First-principles data

Q: What does phonons at Γ and the response to a field (r2SCAN) give for CaBi₄O₉ (space group P2/c)?
A: The static dielectric constant εs (AMSET input) is 25.5 and the effective polar optical phonon energy ħω_po is 43 meV.

Q: What does HSE06+D3 give for InSiTe₃ (space group P3̄1m)?
A: The theoretical lowest direct bandgap is 1.25 eV, the theoretical band gap with SOC is 0.64 eV, the ρ_calc is 6.01 g cm⁻³ and the energy relative to competing phases is -61 meV per atom.

Task: estimate the r2SCAN+rVV10 result for BiSb₇Te₁₂ (space group C2/m).
Answer: theoretical bandgap energy 0.32 eV

Q: What does HSE06 hybrid DFT give for Sr4Zr3TiO12 (space group P4/mmm)?
A: The ΔHf is -3.33 eV atom⁻¹.